When a neutral O vacancy (site 2 of 2) in HfZrTi2O8 (space group I-4) (pure-element reservoirs, 24-atom supercell) is calculated with DFT-PBE, the E_f is 5.48 eV. When a neutral Ge vacancy (site 4 of 5) in SiGe5N8 (space group Pm) (pure-element reservoirs, 42-atom supercell) is calculated with optB86b-vdW (remark: doubtful: it includes the strain energy of another functional's geometry), the E_f is 8.79 eV. We ran MACE-MPA-0 (machine-learned potential) on neutral interstitial N in Ge3Si3N8 (space group R3) (pure-element reservoirs, 28-atom supercell) and found that its E_f is 3.15 eV. When a neutral Sn vacancy in SnSiC2 (space group P63mc) (pure-element reservoirs, 32-atom supercell) is calculated with DFT-PBEsol, the E_f is 5.57 eV. We ran PBE+D3(BJ) on a neutral In-on-Ga antisite defect in In3GaP4 (space group P1) (pure-element reservoirs, 32-atom supercell) (remark: doubtful: it includes the strain energy of another functional's geometry) and found that its E_f is 0.35 eV. When a neutral W vacancy in WMoS4 (space group R3m) (24-atom cell, from the pure elements) is calculated with DFT (LDA) (remark: doubtful: it includes the strain energy of another functional's geometry), the E_f is 6.64 eV. When a neutral Mg-on-Cd antisite defect in MgCdSSe (space group Pmm2) (pure-element reservoirs, 32-atom supercell) is calculated with PET-OMAD-S (machine-learned potential), the E_f is -1.43 eV. We ran DFT (r2SCAN) on a neutral Ga vacancy (site 4 of 4) in NaLiGa8 (space group C2/m) (pure-element reservoirs, 30-atom supercell) and found that its E_f is 0.82 eV. When a neutral As vacancy (next to 4 Ga) in InGa2AlAs4 (space group R3m) (pure-element reservoirs, 32-atom supercell) is calculated with PBE+D3(BJ) (remark: doubtful: it includes the strain energy of another functional's geometry), the E_f is 3.09 eV. We ran SevenNet-0 (machine-learned potential) on a neutral Zr-on-Li antisite (next to 2 Cu, 2 Li, 6 Nb and 1 Zr) in LiZrNbCu (space group Pmm2) (32-atom cell, from the pure elements) and found that its E_f is -0.22 eV. We ran r2SCAN+D3(BJ)-ATM on a neutral C-on-N antisite in Zr3CN (space group R-3) (30-atom cell, from the pure elements) and found that its E_f is 2.12 eV. We ran DFT-PBE on a neutral Si vacancy (site 1 of 4) in GeSi4C (space group Imm2) (pure-element reservoirs, 30-atom supercell) and found that its E_f is 1.29 eV. We ran SevenNet-l3i5 (machine-learned potential) on a neutral Ba vacancy (site 1 of 2) in Ba3MgNb2O9 (space group P-3m1) (30-atom cell, from the pure elements) and found that its E_f is 8.53 eV. We ran PET-OMat-S (machine-learned potential) on a neutral As vacancy (site 3 of 3) in Ga2Al2As3Sb (space group R3m) (32-atom cell, from the pure elements) and found that its E_f is 2.92 eV. When a neutral Ga vacancy in AlGaP2 (space group P-4m2) (pure-element reservoirs, 32-atom supercell) is calculated with PET-OMat-S (machine-learned potential), the E_f is 4.62 eV. We ran MACE-MPA-0 (machine-learned potential) on a neutral O vacancy (next to 1 Ge, 1 Hf and 1 Sn) in Hf2SnGeO8 (space group Immm) (36-atom cell, from the pure elements) and found that its E_f is 4.21 eV. When a neutral Ag vacancy in rock-salt AgCl (space group Fm-3m) (32-atom cell, Ag-rich) is calculated with PET-OMat-S (machine-learned potential), the E_f is 0.08 eV. When a neutral Ga vacancy in InGaCuO4 (space group R3m) (pure-element reservoirs, 28-atom supercell) is calculated with MACE-MPA-0 (machine-learned potential), the E_f is 4.71 eV. When a neutral Si vacancy (next to 3 Ge and 1 Si) in SiGe (space group Pmm2) (Ge-rich environment, 32 atoms per supercell) is calculated with AM05 (remark: doubtful: it includes the strain energy of another functional's geometry), the E_f is 3.21 eV. When a neutral Se-on-Sn antisite defect in stannite Cu2HgSnSe4 (pure-element reservoirs, 32-atom supercell) is calculated with PET-MAD-S 1.6 (machine-learned potential), the E_f is 2.27 eV. We ran DFT (r2SCAN) on a neutral Ni-on-Al antisite defect in B2 nickel monoaluminide (space group Pm-3m) (Ni-rich environment, 32 atoms per supercell) and found that its E_f is -0.16 eV. When a neutral Si-on-Ge antisite defect in Sn2GeSi5 (space group Pmm2) (pure-element reservoirs, 32-atom supercell) is calculated with DFT-PBEsol, the E_f is 0.05 eV. When a neutral Ge vacancy (site 5 of 6) in Ge3C (space group P3m1) (C-rich environment, 32 atoms per supercell) is calculated with DFT-PBEsol, the E_f is 0.87 eV. When a neutral Cu-on-Tl antisite in Cu2TlTe2 (space group I4/mmm) (25-atom cell, from the pure elements) is calculated with SevenNet-0 (machine-learned potential), the E_f is 1.32 eV. When a neutral Se vacancy (site 1 of 3) in W2Se3Te (space group P3m1) (24-atom cell, from the pure elements) is calculated with PET-OMat-S (machine-learned potential) (remark: doubtful: it includes the strain energy of another functional's geometry), the E_f is 3.20 eV. We ran DFT-PBE on a neutral Ga-on-Al antisite (site 1 of 3) in YGa2Al3N6 (space group Cm) (36-atom cell, from the pure elements) and found that its E_f is 1.91 eV. When a neutral Mo-on-W antisite defect (site 1 of 2) in W3MoSi8 (space group Cmmm) (pure-element reservoirs, 36-atom supercell) is calculated with DFT (r2SCAN), the E_f is -0.48 eV. We ran DFT-PBEsol on a neutral O interstitial in Li2Fe2CS (space group P4mm) (24-atom cell, from the pure elements) and found that its E_f is -0.03 eV. We ran DFT-PBEsol on neutral interstitial Sn in CoSn2 (cobalt distannide) (space group I4/mcm) (Sn-rich environment, 24 atoms per supercell) and found that its E_f is 5.47 eV. We ran DFT-PBEsol on a neutral Si-on-Pt antisite defect in HfPtSi2 (space group Pmn21) (pure-element reservoirs, 32-atom supercell) and found that its E_f is 2.35 eV. We ran DFT-PBEsol on a neutral Zr vacancy (11-fold site) in B82-Zr2Al (Zr-rich environment, 36 atoms per supercell) and found that its E_f is 2.65 eV. We ran PET-OMAD-S (machine-learned potential) on neutral B at an interstitial site in Ag2CuAl9 (space group P4/mmm) (pure-element reservoirs, 24-atom supercell) and found that its E_f is 0.78 eV.